{"compound": "(101)-oriented LaMn2Si2 surface", "space_group": "I4/mmm", "system": "7.4 Å film", "method": "PBE", "remark": "doubtful: it includes the strain energy of another functional's geometry", "E_surf [J m⁻²]": 1.76}
{"compound": "(110)-oriented RuNiAl2 surface", "space_group": "P4/mmm", "system": "10.5 Å film", "method": "PBE", "remark": "doubtful: it includes the strain energy of another functional's geometry", "E_surf [J m⁻²]": 1.92}
{"compound": "marcasite-type OsP2", "space_group": "Pnnm", "system": "(010) surface, 11.8 Å film", "method": "PBE", "remark": "doubtful: it includes the strain energy of another functional's geometry", "E_surf [J m⁻²]": 1.88}
{"compound": "In4AlAs5", "space_group": "I-4m2", "system": "(100) surface, 8.5 Å film", "method": "PET-OMat-S+D3(BJ) (machine-learned potential)", "E_surf [J m⁻²]": 0.70}